{"compound": "B36CCa3Si9", "space_group": "R3m", "method": "r²SCAN", "average volume per atom [Å³ per atom]": 10.0}
{"compound": "Br6InMnY", "space_group": "P-31c", "method": "r²SCAN+U+rVV10", "in-plane (ab) electron effective mass [m_e]": 2.1, "electron effective mass along c [m_e]": 3.5}
{"compound": "C18H14Cl2OTi", "space_group": "P-1", "method": "r²SCAN + spin-orbit coupling", "VB spin splitting [meV]": 0.00, "valence-band spin-splitting coefficient α [eV Å]": 0.00, "spin-orbit-induced spin splitting in the conduction band [meV]": 0.00, "conduction band spin splitting parameter αc [eV Å]": 0.00}
{"compound": "CoO5PoSr", "space_group": "C2/c", "method": "HSE06", "calculated band gap [eV]": 0.91}
{"compound": "BaSiTe3", "space_group": "P-1", "method": "HSE06", "calculated Eg^dir [eV]": 1.56, "calculated fundamental gap including spin–orbit effects [eV]": 1.42, "calculated SOC-corrected minimum direct gap [eV]": 1.42}
{"compound": "Ag2SbO4", "space_group": "P4122", "method": "r²SCAN", "mh (∥ ab) [m_e]": 1.9, "mh* along c [m_e]": 18}
{"compound": "Ba2O3Sr", "space_group": "Immm", "method": "r²SCAN shifted to the HSE06 gap", "n (E ∥ a, λ = 589 nm)": 1.94, "refractive index along the b axis at 589 nm": 1.95, "RI at 589 nm (along c)": 1.94}
{"compound": "GeLa2P3Pt4", "space_group": "P-4m2", "method": "r²SCAN", "calculated fundamental gap including spin–orbit effects [eV]": 0.00}
{"compound": "AuPd5Sn4", "space_group": "Immm", "method": "r²SCAN", "g(EF) [per eV per atom]": 0.37}
{"compound": "InPY2", "space_group": "R-3m", "method": "r²SCAN+rVV10", "volume-normalized absorption cross section of a small nanosphere in water (400–700 nm) [μm²/μm³]": 17, "volume-normalized absorption cross section of a small nanosphere in water (700–1350 nm) [μm²/μm³]": 8.5}
{"compound": "Al3C4Zr2", "space_group": "P6_3/mmc", "method": "r²SCAN", "g(EF) [per eV per atom]": 0.10}
{"compound": "Al3La2Pt4Zn", "space_group": "P-4m2", "method": "r²SCAN", "Im ε_inter at ħω = 0.5 eV": 78, "Im ε_inter at ħω = 0.75 eV": 44, "Im ε_inter at ħω = 1 eV": 33, "Im ε_inter at ħω = 1.25 eV": 17, "Im ε_inter at ħω = 1.5 eV": 18, "Im ε_inter at ħω = 2 eV": 12}
{"compound": "Au7Pd5", "space_group": "C2/m", "method": "r²SCAN", "Im ε_inter at ħω = 0.5 eV": 43, "Im ε_inter at ħω = 0.75 eV": 36, "Im ε_inter at ħω = 1 eV": 32, "Im ε_inter at ħω = 1.25 eV": 27, "Im ε_inter at ħω = 1.5 eV": 23, "Im ε_inter at ħω = 2 eV": 17}
{"compound": "AuGe3Sr3", "space_group": "C2/m", "method": "r²SCAN", "average Bader volume of Sr [Å3]": 20.6, "average Bader volume of Au [Å3]": 30.9, "average Bader volume of Ge [Å3]": 32.5}
{"compound": "GeHf3N2", "space_group": "P6_3/mmc", "method": "r²SCAN", "2p-projected electron count per N site in the occupied bands": 4.1, "centre of gravity of the occupied N 2p states with respect to the Fermi energy [eV]": -5.88}
{"compound": "OPPuSi", "space_group": "Pmc2_1", "method": "r²SCAN", "calculated band gap [eV]": 0.00}
{"compound": "AGGS", "space_group": "I-4", "method": "r²SCAN", "electron DOS mass mde [m_e]": 0.32, "CB effective density of states at 300 K [cm^-3]": 4.5e+18, "energy separation between the two lowest conduction bands [eV]": 1.09, "effective mass of holes [m_e]": 2.0, "density-of-states mass md* for holes [m_e]": 5.5, "VB effective density of states at 300 K [cm^-3]": 3.2e+20}
{"compound": "BiIrO6Sc", "space_group": "P-31c", "method": "r²SCAN", "average Bader volume of Bi [Å3]": 17.4, "average Bader volume of Sc [Å3]": 8.3, "average Bader volume of Ir [Å3]": 10.7, "average Bader volume of O [Å3]": 13.6}
{"compound": "Sr6Bi2AsP", "space_group": "P21/c", "method": "r²SCAN+rVV10", "6s-projected electron count per Bi site in the occupied bands": 1.8, "VBM-referenced center of mass of the occupied Bi 6s partial DOS [eV]": -9.45, "6p-projected electron count per Bi site in the occupied bands": 4.9, "VBM-referenced center of mass of the occupied Bi 6p partial DOS [eV]": -0.83, "4s-projected electron count per As site in the occupied bands": 1.8, "VBM-referenced center of mass of the occupied As 4s partial DOS [eV]": -9.09}
{"compound": "B2CPd2Sr", "space_group": "I4/mmm", "method": "r²SCAN", "g(EF) [per eV per atom]": 0.25}
{"compound": "Sr3In11", "space_group": "Immm", "method": "r²SCAN", "mean net atomic charge of Sr from Bader analysis [e]": 1.36, "mean net atomic charge of In from Bader analysis [e]": -0.37}
{"compound": "Ti5Ru3", "space_group": "P4/mmm", "method": "r²SCAN", "L* value": 81, "CIELAB red-green coordinate a*": 0.00, "yellowness (b*)": -1, "chroma C*": 1}
{"compound": "C16H24N6O22", "space_group": "P-1", "method": "r²SCAN+rVV10", "2p-projected electron count per C site in the occupied bands": 2.0, "VBM-referenced center of mass of the occupied C 2p partial DOS [eV]": -5.60, "1s-projected electron count per H site in the occupied bands": 0.4, "VBM-referenced center of mass of the occupied H 1s partial DOS [eV]": -7.29, "2p-projected electron count per O site in the occupied bands": 4.7, "VBM-referenced center of mass of the occupied O 2p partial DOS [eV]": -3.50}
{"compound": "CrN2Sc", "space_group": "R-3m", "method": "r²SCAN", "band gap pressure coefficient [meV/GPa]": -6.4, "calculated derivative of the band gap with respect to ln V [eV]": 1.53, "calculated V(∂Eg^dir/∂V) [eV]": 2.15, "logarithmic derivative of the magnetic moment with respect to volume": 0.55, "bulk modulus of elasticity [GPa]": 238}